rhombohedral Pt5Cu3 (space group No. 166), neutral Pt vacancy (site 2 of 3), 32-site supercell by hybrid DFT (HSE06) -> D(E) averaged from about 0.4 eV below to about 0.4 eV above E_F 0.444 states/eV per atom
Ti3IrO (space group Cmcm), Ru substituting for Ir, 1 in 6 by DFT (r2SCAN) -> D(E) averaged from about 0.4 eV below to about 0.4 eV above E_F 0.617 states/eV per atom
triclinic Mo2V2S7Se (space group No. 1) by HSE06+D3(BJ) (remark: doubtful: the cells may differ in a second way, such as a distortion that only some of them made, so their differences needn't come from the stated change) -> D(E) averaged from about 0.4 eV below to about 0.4 eV above E_F 0.340 states/eV per atom
LaIrCoP2 (space group I-4m2) by HSE03+SOC -> D(E) averaged from about 0.4 eV below to about 0.4 eV above E_F 0.366 states/eV per atom
inverse Heusler Fe2CoAl, substitutional Si on the Al site, substitution level 1/8 by DFT (r2SCAN) -> D(E) averaged from about 0.4 eV below to about 0.4 eV above E_F 0.745 states/eV per atom, spin polarization near E_F -51.42 %, total magnetization of the cell 48.57 Bohr magnetons, maximum atom-resolved spin moment 2.826 Bohr magnetons
trigonal HfB2 (space group No. 164), substitutional Sn on the Hf site, substitution level 1/18 by rev-vdW-DF2 -> D(E) averaged from about 0.4 eV below to about 0.4 eV above E_F 0.117 states/eV per atom
orthorhombic BaPtAl2 (space group No. 63) by MS-B86bl -> D(E) averaged from about 0.4 eV below to about 0.4 eV above E_F 0.522 states/eV per atom
monoclinic Y5S7 (space group No. 12), neutral Y vacancy (site 3 of 3), 36-site supercell by DFT (LDA) -> D(E) averaged from about 0.4 eV below to about 0.4 eV above E_F 0.020 states/eV per atom
Pt5AlSn (space group P4/mmm), neutral Pt-on-Sn antisite, 28-atom cell by r2SCAN+SOC -> D(E) averaged from about 0.4 eV below to about 0.4 eV above E_F 0.591 states/eV per atom
antiperovskite La3InO (space group No. 221) by DFT (PBEsol) -> D(E) averaged from about 0.4 eV below to about 0.4 eV above E_F 0.693 states/eV per atom
cubic Cu7In (space group No. 225), neutral In vacancy, 32-site supercell by hybrid DFT (HSE06) -> D(E) averaged from about 0.4 eV below to about 0.4 eV above E_F 0.217 states/eV per atom
trigonal AuAg (space group No. 164), neutral interstitial Ar, 36-site supercell by DFT (r2SCAN) (remark: doubtful) -> D(E) averaged from about 0.4 eV below to about 0.4 eV above E_F 0.293 states/eV per atom
YZnGa5 (space group P4/mmm), Sn substituting for Ga (11-fold site), 1 in 20 by DFT (r2SCAN) -> D(E) averaged from about 0.4 eV below to about 0.4 eV above E_F 0.343 states/eV per atom
tetragonal Cr2Rh9Co (space group No. 123), substitutional Mn on the Co site, substitution level 1/4 by DFT (r2SCAN) -> D(E) averaged from about 0.4 eV below to about 0.4 eV above E_F 1.062 states/eV per atom, spin polarization near E_F 22.18 %, total magnetization of the cell 24.53 Bohr magnetons, maximum atom-resolved spin moment 3.808 Bohr magnetons
rhombohedral MgSnIn4Se8 (space group No. 160), neutral In vacancy (4-fold site), 28-site supercell by hybrid DFT (HSE06) -> D(E) averaged from about 0.4 eV below to about 0.4 eV above E_F 0.082 states/eV per atom
orthorhombic ScCoSn4 (space group No. 69), neutral interstitial H, 24-site supercell by hybrid DFT (HSE06) -> D(E) averaged from about 0.4 eV below to about 0.4 eV above E_F 0.358 states/eV per atom
ThSi2-type YSi2 (space group No. 141) by hybrid DFT (HSE06) -> D(E) averaged from about 0.4 eV below to about 0.4 eV above E_F 0.355 states/eV per atom
rhombohedral Sb4Se3 (space group No. 166), substitutional Te on the Se site (site 3 of 3), with 16.7% tellurium by r2SCAN+D3(BJ) -> D(E) averaged from about 0.4 eV below to about 0.4 eV above E_F 0.098 states/eV per atom
BaPd2Au4 (space group I4/mmm), neutral Au-on-Ba antisite, 28-atom cell by OFR2 (remark: doubtful) -> D(E) averaged from about 0.4 eV below to about 0.4 eV above E_F 0.459 states/eV per atom
D022 TaPd3 (space group No. 139), substitutional Cd on the Pd site (site 2 of 2), substitution level 1/27 by SCAN+rVV10 -> D(E) averaged from about 0.4 eV below to about 0.4 eV above E_F 0.385 states/eV per atom
tetragonal Sc2Ti2BiSb (space group No. 107), substitutional Si on the Sb site, substitution level 1/5 by DFT (r2SCAN) -> D(E) averaged from about 0.4 eV below to about 0.4 eV above E_F 1.061 states/eV per atom
orthorhombic Ti2NbVO8 (space group No. 71) by DFT (PBEsol) -> D(E) averaged from about 0.4 eV below to about 0.4 eV above E_F 0.363 states/eV per atom, spin polarization near E_F 71.36 %, maximum atom-resolved spin moment 1.284 Bohr magnetons
Ti4Rh2Pt2Cu3AgAl4 (space group I-42m) by DFT (PBEsol) -> D(E) averaged from about 0.4 eV below to about 0.4 eV above E_F 0.576 states/eV per atom, enthalpy of mixing ΔH_mix from the P-4m2 end members Ti2RhPtCu2Al2 and Ti2RhPtAg2Al2 6.448 meV per atom
tetragonal MgNi2P2 (space group No. 139) by r2SCAN+rVV10 -> D(E) averaged from about 0.4 eV below to about 0.4 eV above E_F 0.412 states/eV per atom
tetragonal Sc9HfAl2 (space group No. 123), neutral Al vacancy, 24-site supercell by DFT (PBEsol) -> D(E) averaged from about 0.4 eV below to about 0.4 eV above E_F 1.490 states/eV per atom
cubic Ca6NbO8 (space group No. 225) by DFT (PBEsol) -> D(E) averaged from about 0.4 eV below to about 0.4 eV above E_F 0.371 states/eV per atom
trigonal Nb3WCr8 (space group No. 156), substitutional Zr on the Nb site (next to 12 Cr, 3 Nb and 1 W), substitution level 1/9 by DFT (r2SCAN) -> D(E) averaged from about 0.4 eV below to about 0.4 eV above E_F 1.053 states/eV per atom
Ca2Pt3InAl4 (space group P-4m2), Y substituting for Ca, 12.5% Y by r2SCAN+SOC -> D(E) averaged from about 0.4 eV below to about 0.4 eV above E_F 0.451 states/eV per atom
monoclinic MoReS3Te (space group No. 6) by optB88-vdW -> D(E) averaged from about 0.4 eV below to about 0.4 eV above E_F 0.591 states/eV per atom
Ni7RhAl8 (space group Cmmm), middle pair by hybrid DFT (HSE06) -> D(E) averaged from about 0.4 eV below to about 0.4 eV above E_F 0.288 states/eV per atom
V3W6Cr2 (space group C2/m) by DFT (r2SCAN) -> D(E) averaged from about 0.4 eV below to about 0.4 eV above E_F 0.519 states/eV per atom
monoclinic Mg4Pd2Sn5 (space group No. 10), neutral native Mg interstitial, 33-site supercell by hybrid DFT (HSE06) -> D(E) averaged from about 0.4 eV below to about 0.4 eV above E_F 0.329 states/eV per atom